Compound & Symmetry & Method & min. optical phonon freq. at Γ (imag. as negative) [cm⁻¹] \\
\hline
ordered Ga0.625In0.375As & No. 156 & DFT (PBEsol) & 24.80 \\